DFT results

RPBE predicts that Ga-doped Σ3 (112)[1-10] symmetric tilt grain boundary in bcc Mo (solute coverage of one atom per 0.73 nm²) (remark: only its sign in r2SCAN was checked against measurements) has a Rice-Wang change in the work of separation per solute atom (negative if embrittling) (solute at its most stable site on either fracture surface) of -1.18 eV.

PBEsol gives the band of the twist of NH2 bonded to Hf and Si (mixed with the rock of NH2 bonded to Hf and Si; the lower in wavenumber of 2 such; one mode per cell) at the reacting site after the step N-H* + N-HfCl3* → (N)2HfCl2* + HCl (earlier: HfCl4 binds at N-H and loses Cl as HCl) on β-phase Si<sub>3</sub>N<sub>4</sub> (0001) surface with areal densities of 6.0 NH<sub>2</sub>/nm² and 6.0 NH/nm² (lateral cell size 1.5 nm²) (remark: not checked against measurements; another conformer than in r2SCAN+rVV10; the product may have lower forms; rough, from few k-points) an infrared intensity (per cell, summed over both in-plane directions) of 11 km/mol.

PBEsol on HSE06 geometries predicts that the complex formed by an O dopant on a P site and the In vacancy (OP–VIn) in InP (charge -1, spin 1/2, about Cs symmetry, nucleus: P with 4 In at 2.56 to 2.58 Å, 4.06 Å from the atom with the most spin, mean of 2 alike) has a net spin on the atom (in its Voronoi cell) of 0.047 electrons.

r2SCAN gives an O atom (bonded to 1 In and 2 Ga; to 3 Ga without the defect; 3.27 Å from the defect) at an O vacancy holding one H (charge -1; as H on metal; the missing O was bonded to 3 Ga; nearest metals Ga at 1.5 Å, Ga at 2.1 Å, Ga at 2.4 Å, Ga at 3.7 Å and Ga at 3.8 Å) in amorphous 1:4:1 indium-gallium-zinc oxide (remark: not checked against measurements; a learned potential made the glass; metals trap two of the electrons, and in HSE06 such forms are almost never as stable as charge +1; without the cell's charged background, about 0.2 eV higher per unit of positive charge; with the core hole its sign may differ) an initial-state O 1s binding-energy shift (relative to its element's mean in the defect-free film) of -0.20 eV and an initial-state O 1s binding-energy shift (relative to the same atom without the defect) of -0.29 eV.

r2SCAN+rVV10 gives a rearranged, initially bare monoclinic ZrO<sub>2</sub>(001) surface in which 5.6 O atoms per nm² have each been replaced by 2 Cl (lateral cell area of 1.07 nm²) (remark: a rebuilt layer, which a real surface needn't reach; from a provisional projection) a mean ICOHP of the intact back bonds to O before the modification (lifted surface Zr bonded to 6 Cl of the added atoms) of -5.85 eV and a mean ICOHP of the intact back bonds to O after the modification (lifted surface Zr bonded to 6 Cl of the added atoms) of -5.26 eV.

HSE06 on r2SCAN geometries predicts that an O atom (bonded to 2 In and 3 Zn; to 2 In and 4 Zn without the defect; 2.41 Å from the defect) at an O vacancy (charge +2; the missing O was bonded to 2 In and 2 Zn; nearest metals Zn at 2.1 Å, In at 2.2 Å, In at 2.3 Å, Zn at 2.4 Å and Zn at 3.2 Å) in amorphous In-Ga-Zn oxide (In:Ga:Zn = 5:1:6) (remark: such values missed their lab check; a learned potential made the glass) has a quadrupole coupling C_Q of ¹⁷O of -3.06 MHz.

r2SCAN+rVV10 predicts that the reaction Si-H* + BEt3 → Si-BEt2* + C2H6 (ligand exchange on a hydrogen-ended surface) on hydrogen-passivated Si(100)-2×1 surface with one H bonded to each dimer Si atom (periodic cell with a 1.18 nm² cross section) has a H-C distance at the transition state (a bond that the reaction forms) of 1.45 Å, a B-Si distance at the transition state (a bond that the reaction forms) of 2.21 Å, a Si-H distance at the transition state (a bond that the reaction breaks) of 1.90 Å, a B-C distance at the transition state (a bond that the reaction breaks) of 1.82 Å and a lower bound on the transition state's imaginary frequency of 885 cm-1.

ωB97M-V/C-PCM//B3LYP-D4 with no outer waters and a literature proton hydration energy gives the aqueous equilibrium [Sr(C6H6O7)(H2O)6] ⇌ [Sr(C6H5O7)(H2O)5]⁻ + H2O + H⁺ (ligand, in any protonation state: citrate) (remark: the same calculation in ωB97M-V/SMD missed its lab check) a pKa at 25 °C of 8.1.